Calculated properties

According to rev-vdW-DF2, the reaction CHC(O)CC(C)O* + O* → CC(O)CC(C)O* + OH* on the Mo(321) surface (remark: not checked against measurements) has an energy change of the surface reaction, each species adsorbed on its own of 0.86 eV. According to optB88-vdW//rev-vdW-DF2, surface reaction Ru(CH<sub>2</sub>C(CH)CH<sub>2</sub>)(CO)<sub>3</sub>* = Ru(CO)<sub>3</sub>* + CH<sub>2</sub>C(CH)CH<sub>2</sub>* at Ru(10-11) (remark: this method puts whole depositions too far uphill; a ligand is bound by another atom than usual) has an energy change of the surface reaction, each species adsorbed on its own of 0.08 eV.